Computed values

[r2SCAN meta-GGA] yttrium iridium silicide YIrSi [No. 14]: states at the Fermi level per eV per atom of its element (Y 4d) = 0.36, states at the Fermi level per eV per atom of its element (Ir 5d) = 0.18, states at the Fermi level per eV per atom of its element (Si 3p) = 0.15
[r2SCAN meta-GGA] RuCuAl2 intermetallic [No. 67]: states at the Fermi level per eV per atom of its element (Ru 4d) = 1.15, states at the Fermi level per eV per atom of its element (Cu 3d) = 0.098, states at the Fermi level per eV per atom of its element (Al 3p) = 0.22
[r2SCAN meta-GGA] Sr3Pd7Ga2 [R-3m]: states at the Fermi level per eV per atom of its element (Sr 4d) = 0.28, states at the Fermi level per eV per atom of its element (Pd 4d) = 0.16, states at the Fermi level per eV per atom of its element (Ga 4s) = 0.050, states at the Fermi level per eV per atom of its element (Ga 4p) = 0.47
[r2SCAN+rVV10] NaTl3Pa2S6 [C2/m]: states at the Fermi level per eV per atom of its element (Tl 6s) = 0.005, states at the Fermi level per eV per atom of its element (Tl 6p) = 0.089, states at the Fermi level per eV per atom of its element (Pa 6d) = 0.31, states at the Fermi level per eV per atom of its element (Pa 5f) = 1.61, states at the Fermi level per eV per atom of its element (S 3p) = 0.028
[r2SCAN meta-GGA] Nb3Ru4Zn [P4/mmm]: states at the Fermi level per eV per atom of its element (Nb 4d) = 0.63, states at the Fermi level per eV per atom of its element (Ru 4d) = 0.28, states at the Fermi level per eV per atom of its element (Zn 3d) = 0.004
[r2SCAN meta-GGA] titanium carbide Ti3C2 [No. 70]: states at the Fermi level per eV per atom of its element (Ti 3d) = 0.49, states at the Fermi level per eV per atom of its element (C 2p) = 0.047
[r2SCAN meta-GGA] Ru2Ir3Zn intermetallic [No. 123]: states at the Fermi level per eV per atom of its element (Ru 4d) = 0.80, states at the Fermi level per eV per atom of its element (Ir 5d) = 0.61, states at the Fermi level per eV per atom of its element (Zn 3d) = 0.019
[r2SCAN meta-GGA] sodium gold silicide Na2Au3Si2 [No. 12]: states at the Fermi level per eV per atom of its element (Au 5d) = 0.053, states at the Fermi level per eV per atom of its element (Si 3p) = 0.34
[r2SCAN meta-GGA] magnesium iridium aluminum phosphide Mg2Ir5AlP2 [No. 127]: states at the Fermi level per eV per atom of its element (Ir 5d) = 0.27, states at the Fermi level per eV per atom of its element (Al 3p) = 0.20, states at the Fermi level per eV per atom of its element (P 3p) = 0.16
[r2SCAN meta-GGA] Sc4FeIr3 intermetallic [No. 139]: states at the Fermi level per eV per atom of its element (Sc 3d) = 0.17, states at the Fermi level per eV per atom of its element (Fe 3d) = 0.19, states at the Fermi level per eV per atom of its element (Ir 5d) = 0.13
[r2SCAN meta-GGA] SrCuSn4 intermetallic [No. 11]: states at the Fermi level per eV per atom of its element (Sr 4d) = 0.28, states at the Fermi level per eV per atom of its element (Cu 3d) = 0.098, states at the Fermi level per eV per atom of its element (Sn 5s) = 0.065, states at the Fermi level per eV per atom of its element (Sn 5p) = 0.45
[r2SCAN+rVV10] copper manganese telluride CuMnTe4 [No. 10]: states at the Fermi level per eV per atom of its element (Cu 3d) = 0.16, states at the Fermi level per eV per atom of its element (Mn 3d) = 0.48, states at the Fermi level per eV per atom of its element (Te 5s) = 0.015, states at the Fermi level per eV per atom of its element (Te 5p) = 0.50